Computed values

1. Ge(111) with a monolayer of H (one on each outermost Ge atom), etch step (*Ge)GeH(OH)2 → *GeH + Ge(OH)2(g) (Ge(OH)2 leaving), 1.25 nm² cell: r2SCAN+rVV10 (remark: its k-points omit Γ, so the gap may be too wide) calculated initial thin-slab band gap including surface states 1.49 eV, calculated energy gap Eg of the thin slab with its surface states at the transition state 1.23 eV, calculated electronic band gap of the thin slab model at the end of the step, including surface states, with any evolved gas removed 1.49 eV
2. α-cristobalite SiO2(101) surface with 4.9 OCH3 groups per nm², etch step (*O)3Si(OCH3) + HF(g) + H2O(g) → (*O)3SiF + CH3OH(g) + H2O(g) (HF replacing OCH3, with H2O as the proton's relay), 1.63 nm² cell: r2SCAN+rVV10 calculated initial thin-slab band gap including surface states 6.24 eV, calculated electronic band gap of the thin slab model at the end of the step, including surface states, with any evolved gas removed 6.20 eV
3. amorphous Si3N4 with 4.3 NH2 and 4.3 NH per nm², reaction N-H* + SiH3(NiPr2) → N-SiH3* + HNiPr2 (first ligand exchange), 1.16 nm² cell: HSE06-D3(BJ)//r2SCAN+rVV10 (remark: its edge-sharing tetrahedra may be unusually reactive; one patch of a glass that a learned potential made) calculated gap between the highest occupied and lowest unoccupied levels of the reacted thin slab (surface states included, any gaseous product removed) 4.50 eV, E_HOMO − E_vac of the slab after the reaction step with any gaseous product removed -5.46 eV, lowest unoccupied orbital energy of the slab on the vacuum scale after the step, once any gaseous product has left -0.96 eV